First-principles data

At the HSE06-D3(BJ)//r2SCAN+rVV10 with a ωB97M-V cluster correction level, the etch step (*O)3SiH + HF(g) + H2O(g) → (*O)3SiF + H2(g) + H2O(g) (HF replacing H, with H2O as the proton's relay) on α-cristobalite SiO2(101) with 4.9 Si-H per nm² (1.63 nm² cell) (remark: not checked against measurements) shows a co-adsorption energy of both molecules before reaction (negative if bound) of -0.72 eV, a reaction energy (from the separated reactants to the separated products) of -1.41 eV, a reaction energy (from the separated reactants to the adsorbed products, before desorption) of -1.65 eV and a desorption energy of both gaseous products of 0.24 eV.